Compound, Case, Functional, Remark, Result
the gas-phase dissociative ionization e⁻ + Ru(NH2)2 → Ru(NH2)⁺ + NH2 + 2 e⁻, -, ωB97M-V//ωB97X-D3(BJ), not checked against measurements; a ground state's spin is unsure, thermochemical threshold energy at 0 K 10.39 eV
isolated slab with 10 metal-atom layers built from bulk ferroelectric Pca21 ZrO2 in the (111) orientation, "polar axis c, with 4 H2O taken up on each face and 1 × (H⁺ taken off on the positive face and H⁺ added on the negative face) per 46 Å² cell", r²SCAN+rVV10, not checked against measurements; some molecules are loosely bound and turn easily; sensitive to the arrangement of H, "vacuum level at the polarization's positive face minus that at its negative face 1.04 eV; change in ionisation energy from the bare film (from the bulk band edge, mean of both faces) -1.58 eV"